Computed values

high quartz (silicon dioxide), +1.5% biaxial strain in the (0001) plane by non-SCC DFTB (tight binding) -> energy relative to the unstrained cell 2.521 meV/atom, mean in-plane stress, positive in tension 2.072 GPa
ordered Al₀.₂₅Ga₀.₇₅N (P4̄3m) by PET-MAD-S 1.6 (machine-learned potential) -> volume 11.1 Å³ per atom